Computed values

CuGa3 (P4/mmm); r2SCAN; (ρλ)_max (worst transport axis) 10.3 ×10⁻¹⁶ Ω m²
Fe₆OF₁₁ (Cm, monoclinic); r²SCAN+U; EFG tensor eigenvalue V_zz for O -3.51 ×10²¹ V/m²; EFG asymmetry parameter η at the O site 0.59; magnitude of e²qQ/h at the O site 2.17 MHz; highest ν_NQR(O) 0.616 MHz
cesium nonachlorodibismuthate (Cs₃Bi₂Cl₉) (P-3m1, trigonal); r²SCAN+rVV10 shifted to the HSE06 gap; direct absorption onset at α = 1 μm⁻¹ 3.87 eV; calculated offset of the absorption onset above the band gap 0.03 eV; direct absorption onset at α = 10 μm⁻¹ 4.17 eV; linear absorption coefficient (direct transitions, 589 nm) 0.00 per μm; maximum theoretical PV efficiency for a 0.5-micrometer-thick absorber (direct absorption only) 0.1 %
chromium americium fluoride Cr₂AmF₁₂ (P-1, triclinic); r²SCAN+U+rVV10; Cr-site μ_spin magnitude (incl. SOC) 1.52 μ_B; Am-site μ_spin magnitude (incl. SOC) 4.42 μ_B; total spin moment M_spin with spin–orbit coupling (SOC) 8.83 μB per formula unit
Ti4RhZn (P4/mmm); r2SCAN; (ρλ)_max (worst transport axis) 35.9 ×10⁻¹⁶ Ω m²
La4Au2N (Cmce); r2SCAN; DOS at the Fermi level (SOC included) 0.68 per eV per atom
TlSrScCl6 (P-31c); r²SCAN+rVV10; electron effective mass m_n* (density of states) 5.3 m_e; effective density of states in the conduction band at room temperature 3.1e+20 per cm³; energy offset of the second conduction band from the first 0.01 eV; effective hole mass 0.88 m_e; hole DOS effective mass 0.85 m_e; effective density of states at the valence band edge at room temperature 2e+19 per cm³
Zn₃SeS₂ (Cc, monoclinic); r2SCAN; effective mass of electrons 0.18 m_e
Ni-Rh-Pt compound Ni₂Rh₅Pt₂ (C2/m, monoclinic); r2SCAN; N(E_F) 1.06 per eV per atom
Ta-Nb-W compound Ta₈Nb₃W₂ (P-1, triclinic); r2SCAN; calculated bandgap energy 0.0 eV
rubidium cerium thorium selenide Rb₂CeThSe₄ (P2/m, monoclinic); r²SCAN+rVV10; distance between the nearest thorium and selenium atoms 2.94 Å; distance between the nearest cerium and selenium atoms 3.01 Å; distance between the nearest rubidium and selenium atoms 3.38 Å
CaFeAl9 (P63/mmc); r2SCAN; N(E_F) 0.29 per eV per atom
Ca-Ru-Ir-Ga compound Ca₂RuIr₃Ga₄ (P-4m2, tetragonal); r2SCAN; N(E_F) 0.45 per eV per atom
potassium calcium bismuth oxide K₃Ca₂BiO₆ (C2/m, monoclinic); r²SCAN shifted to the HSE06 gap; long-wavelength refractive index 1.86; ε_inf 3.47; index of refraction n for 589 nm light 1.92; long-wavelength birefringence 0.063; refractive-index anisotropy at 589 nm 0.076; ν_d 18
Ni-Au-In compound NiAuIn₂ (Imm2, orthorhombic); r2SCAN; width of the hyperbolic region 0.00 eV; average interband dielectric loss factor ε″ over the 800–2500 nm band 25
Ca3Y2UN6 (C2/m); r2SCAN; distance between the nearest uranium and nitrogen atoms 2.21 Å; distance between the nearest yttrium and nitrogen atoms 2.42 Å; distance between the nearest calcium and nitrogen atoms 2.50 Å
niobium molybdenum carbide NbMoC (Fdd2, orthorhombic); r2SCAN; (ρλ)_max (worst transport axis) 17.4 ×10⁻¹⁶ Ω m²
barium aluminum bismuth arsenide Ba₂AlBiAs (P2₁/m, monoclinic); HSE06; calculated E_gap with SO coupling 0.00 eV
CsGdP₄O₁₂ (P2₁/c, monoclinic); r2SCAN; average Bader volume per Cs atom 35.0 Å3; average Bader volume per Gd atom 14.0 Å3; average Bader volume per P atom 2.9 Å3; average Bader volume per O atom 15.6 Å3
yttrium niobium carbide Y₂NbC₂ (C2/c, monoclinic); r2SCAN (remark: metallic, and in good metals electrons carry most of the heat); Pugh's ductility index (B/G) 1.40; speed of sound (longitudinal) 6.42 km/s; transverse speed of sound 3.89 km/s; mean sound velocity v_m 4.30 km/s; T_D 493 K; minimum lattice thermal conductivity κ_min 1.2 W/m-K
barium magnesium platinum germanide BaMgPtGe₂ (I-4m2, tetragonal); r2SCAN; DOS at the Fermi level (SOC included) 0.36 per eV per atom
strontium platinum rhodium nitride Sr₂PtRhN₂ (Pmmm, orthorhombic); r2SCAN; distance between the nearest rhodium and nitrogen atoms 1.89 Å; distance between the nearest platinum and nitrogen atoms 1.90 Å; distance between the nearest strontium and nitrogen atoms 2.69 Å
Pb₃TeO₄I₂ (Amm2, orthorhombic); r2SCAN; effective mass of electrons 0.44 m_e
KCaAsO₄·8H₂O (Amm2, orthorhombic); r²SCAN+rVV10; 4p-projected electron count per As site in the occupied bands 1.2; occupied As 4p band center relative to the valence band maximum -3.60 eV; 2p-projected electron count per O site in the occupied bands 5.0; occupied O 2p band center relative to the valence band maximum -2.54 eV
CrFe2AlC (P4/mmm); r2SCAN; chromium 3d density of states at the Fermi energy per eV per chromium atom 0.85; iron 3d density of states at the Fermi energy per eV per iron atom 0.68; aluminum 3p density of states at the Fermi energy per eV per aluminum atom 0.076; carbon 2p density of states at the Fermi energy per eV per carbon atom 0.047
CoSb₂O₃Br₂ (P-1, triclinic); r²SCAN+U+rVV10; average Bader volume per Co atom 10.4 Å3; average Bader volume per Sb atom 21.7 Å3; average Bader volume per O atom 13.0 Å3; average Bader volume per Br atom 34.6 Å3
CsAtF (I4/mmm, tetragonal); r²SCAN+rVV10; EFG tensor eigenvalue V_zz for Cs -0.38 ×10²¹ V/m²; EFG asymmetry parameter η at the Cs site 0.00; magnitude of e²qQ/h at the Cs site 0.031 MHz; highest ν_NQR(Cs) 0.007 MHz; EFG tensor eigenvalue V_zz for At 274 ×10²¹ V/m²; EFG asymmetry parameter η at the At site 0.00
tantalum zinc carbide Ta₄ZnC₃ (P6₃/mmc, hexagonal); r2SCAN; DOS at the Fermi level (SOC included) 0.09 per eV per atom; cohesive energy per atom with spin-orbit coupling (SOC) 7.40 eV per atom
strontium platinum aluminum silicide SrPt₂AlSi (I-4m2, tetragonal); r2SCAN; volume-normalised absorption cross-section of a small spherical particle in water over 400–700 nm 27 μm²/μm³; volume-normalised absorption cross-section of a small spherical particle in water over 700–1350 nm 4.1 μm²/μm³
Ti-Pt-Ga compound TiPt₅Ga (P4/mmm, tetragonal); r2SCAN; K_0 217 GPa
Mg-Ag-In-Sn compound MgAgInSn (Cm, monoclinic); r2SCAN; reflectance at a wavelength of 450 nm 70 %; reflectance at a wavelength of 550 nm 69 %; reflectance at a wavelength of 633 nm 66 %; reflectance at a wavelength of 650 nm 65 %
uranium tin fluoride USnF₆ (P2/c, monoclinic); r²SCAN+rVV10 shifted to the HSE06 gap; long-wavelength refractive index 1.68; ε_inf 2.82; index of refraction n for 589 nm light 1.70; long-wavelength birefringence 0.049; refractive-index anisotropy at 589 nm 0.056; ν_d 41